DFT results

DFT-HSE06 run on monoclinic IrZnSr3O6 (No. 15) finished: electronic permittivity = 4.41, refractive index = 2.10, birefringence = 0.229, reflectance below the gap = 0.126, electronic polarisability = 19.0 Å³ per formula unit
r²SCAN and r²SCAN+rVV10 run on ZnSnSbP (Cc) finished: electronic permittivity = 14.0, ionic permittivity = 1.99, refractive index = 3.75, birefringence = 0.386, reflectance below the gap = 0.335, electronic polarisability = 20.4 Å³ per formula unit
DFT-HSE06 run on orthorhombic GaInSr2O5 (No. 36) finished: electronic permittivity = 3.67, refractive index = 1.92, birefringence = 0.074, reflectance below the gap = 0.099, electronic polarisability = 13.8 Å³ per formula unit
r²SCAN+U and HSE06 run on K2CoV2O7 (P-421m) finished: electronic permittivity = 2.98, ionic permittivity = 3.50, refractive index = 1.73, birefringence = 0.188, reflectance below the gap = 0.071, electronic polarisability = 18.9 Å³ per formula unit
r²SCAN+U and HSE06 run on Co5RhO8 (R-3m) finished: electronic permittivity = 5.95, ionic permittivity = 3.29, refractive index = 2.44, birefringence = 0.050, reflectance below the gap = 0.175, electronic polarisability = 20.5 Å³ per formula unit
DFT-HSE06 run on CuAlP2S6 (R3) finished: electronic permittivity = 5.79, refractive index = 2.41, birefringence = 0.544, reflectance below the gap = 0.170, electronic polarisability = 29.0 Å³ per formula unit
DFT-HSE06 run on tetragonal Ba2OSe (No. 129) finished: electronic permittivity = 4.39, refractive index = 2.10, birefringence = 0.043, reflectance below the gap = 0.125, electronic polarisability = 14.7 Å³ per formula unit
DFT-HSE06 run on monoclinic Cs4Sb2O5 (No. 8) finished: electronic permittivity = 3.12, refractive index = 1.76, birefringence = 0.053, reflectance below the gap = 0.077, electronic polarisability = 28.6 Å³ per formula unit
DFT-r2SCAN run on witherite (barium carbonate) finished: electronic permittivity = 2.69, ionic permittivity = 4.71, refractive index = 1.64, birefringence = 0.152, reflectance below the gap = 0.059, electronic polarisability = 6.57 Å³ per formula unit [lab value: refractive index 1.6 (pigment), size of the birefringence 0.148 (witherite, single crystal, at 589 nm)]
DFT-HSE06 run on ZnSiN2 (I-42d) finished: electronic permittivity = 4.65, refractive index = 2.16, birefringence = 0.027, reflectance below the gap = 0.134, electronic polarisability = 5.36 Å³ per formula unit [lab value: ZnSiN2 (Pna21): refractive index 2.179 (film, at 676.4 nm, in the basal plane, TE min guided mode, assumed to be n_x)]
r²SCAN and r²SCAN+rVV10 run on orthorhombic MoRb2Se4 (No. 62) finished: electronic permittivity = 5.25, ionic permittivity = 2.79, refractive index = 2.29, birefringence = 0.150, reflectance below the gap = 0.154, electronic polarisability = 32.0 Å³ per formula unit
DFT-HSE06 run on monoclinic Sn2Tl2S5 (No. 15) finished: electronic permittivity = 6.94, refractive index = 2.63, birefringence = 0.201, reflectance below the gap = 0.202, electronic polarisability = 37.1 Å³ per formula unit